- Sc5Mg2Ir2Pd (space group P4/mbm): DFT-r2SCAN states at Fermi level with spin-orbit coupling 0.85 per eV per atom
- Pu₂HBr₃ (space group C2/m): r²SCAN+rVV10 states at Fermi level with spin-orbit coupling 0.60 per eV per atom
- intermetallic AuSn₅ (space group Cmmm): DFT-r2SCAN states at Fermi level with spin-orbit coupling 0.47 per eV per atom
- CaLa2CoBi (space group P4/mmm): r²SCAN+rVV10 states at Fermi level with spin-orbit coupling 0.47 per eV per atom
- HfMnGe (hafnium manganese germanide) (space group Pnma): DFT-r2SCAN states at Fermi level with spin-orbit coupling 0.26 per eV per atom
- intermetallic La₈Rh₃Ir₂ (space group C2/m): DFT-r2SCAN states at Fermi level with spin-orbit coupling 0.70 per eV per atom, cohesive energy with spin-orbit coupling 5.24 eV/atom
- intermetallic Ba₃Ir₂Ga (space group P2₁/c): DFT-r2SCAN states at Fermi level with spin-orbit coupling 0.51 per eV per atom
- LuMgAu2 (space group Fm-3m): DFT-r2SCAN states at Fermi level with spin-orbit coupling 0.42 per eV per atom